We ran TASK on interstitial oxygen near the interfaces of SiO2 with the two polar faces of GaN (5.1 Å into the GaN from interface 2, the N face, (000-1), of GaN against SiO2, bonded to 4 Ga at charge +2, bonded to 3 Ga at charge -2) (remark: one site in one model; a metastable level in HSE06; the same calculation in HSE06 missed its lab check) and found that its 0/-1 CTL relative to the GaN VBM is 2.87 eV and its -1/-2 CTL relative to the GaN VBM is 1.67 eV.